Compound & Space group & System & Functional & WF [eV] \\
\hline
(100)-oriented BiTi$_{2}$ surface & I4/mmm & film thickness 10.2 Å & HISS & 3.90 \\